Within r2SCAN+rVV10, orthorhombic PdSe2 is found to have a theoretical density of 6.69 g/cm³, a decomposition energy ΔE_d (compound minus competing phases) of 9 meV per atom and a cohesive energy of 3.60 eV/atom. Experimentally, it has a density of 6.77 g/cm³ (distorted pyrite-type orthorhombic).

Within RPA, on RPBE's structures, a (101) slab of Ni3Ga2Si4 (nickel gallium silicide) (space group Immm, #71) (sites: 2) is found to have a H adsorption energy (RPA) of -0.20 eV, an adsorption energy of CO in the random phase approximation of -0.43 eV and an E_ads(H) − E_ads(CO) (RPA) of 0.22 eV.

Within HSE06 hybrid DFT, KLaCu4O8 (potassium lanthanum copper oxide) (space group I-4m2, #119) is found to have a calculated smallest direct band-gap energy E_g,dir of 2.83 eV, a theoretical density of 4.53 g/cm³ and a decomposition energy ΔE_d (compound minus competing phases) of 75 meV per atom.

Na5Fe4(AsO4)5(SeO4) (space group I-4c2, #120) was studied in r2SCAN+rVV10, where its site magnetic moment (max.) equals 3.92 μB, its spontaneous magnetization equals 0.00 T and its FM stabilisation energy against the most favourable competing order equals -19 meV per magnetic atom.

Cs4NbAsS3 (space group P1) was studied in HSE06+D3, where its calculated smallest direct band-gap energy E_g,dir equals 2.57 eV, its calculated energy gap including spin-orbit interaction equals 2.46 eV, its theoretical density equals 4.22 g/cm³ and its decomposition energy ΔE_d (compound minus competing phases) equals 61 meV per atom.

Within r2SCAN meta-GGA, the He interstitial in Sc6WN8 (scandium tungsten nitride) (space group Fm-3m, #225) (remark: in a cell of 15 atoms) is found to have a He binding energy (one added atom) of -0.60 eV and a ΔV on adding one He atom of 1.9 Å^3.

A (10-10) slab of intermetallic Hf3Ti5V (space group P-62m, #189) was studied in PET-MAD, on structures that it relaxed and DFT didn't (remark: on (10−10), C next to Hf and Ti, H to Ti), where its activation energy for dissociative chemisorption of CH4(g) (ML potential energies and geometries) equals 0.00 eV and its transition-state energy for CH4 dissociation (MLIP energies and geometries) equals 0.00 eV.

ordered MgSe0.5S0.5 (space group R-3m, #166) was studied in the study of doping limits (r2SCAN+rVV10, against HSE06's band edges), where its p-type doping limit above the VBM equals -0.20 eV and its n-type doping limit below the conduction band minimum equals -0.11 eV.